Compound  Case  Functional  Remark  Result
freestanding (010)-oriented monoclinic Hf$_{0.5}$Zr$_{0.5}$O$_2$ (P21/c) thin film with a thickness of 6 cation layers  alternating planes of hafnium and zirconium, subjected to a biaxial strain of +3%, pristine surfaces  r²SCAN+rVV10  not checked against measurements; the k-mesh can miss a band edge  ionisation energy on the higher-vacuum-level side 7.91 eV; IP (surface with the lower vacuum level) 7.84 eV; depth of the conduction band minimum below the higher of the two surface vacuum levels 3.94 eV; lower-vacuum-level-side electron affinity 3.86 eV; theoretical bandgap (counting any surface states) 3.97 eV
substrate-free HfO$_2$ film 6 cation layers thick, cut parallel to the (110) plane of the tetragonal P42/nmc crystal  clean surfaces, (2×1) surface unit cell, relaxed under symmetry constraints, indices of the 3.6 × 3.6 × 5.2 Å bulk cell  one-shot HSE06 on r²SCAN+rVV10 orbitals and geometries  this method missed its lab check; keeps its phase only while its symmetry is held; the k-mesh can miss a band edge  ionization energy from the bulk VBM averaged over both surfaces 9.02 eV
a free-standing (211) film of 5 cation layers cut from antipolar orthorhombic (Pbca) ZrO2  indexed on a 10.1 × 5.3 × 5.1 Å cell, with 4 H2O taken up on each face per 91 Å² cell  r²SCAN+rVV10  the same calculation in HSE06 missed its lab check; sensitive to the arrangement of H; the k-mesh can miss a band edge  ionization energy from the bulk VBM averaged over both surfaces 6.42 eV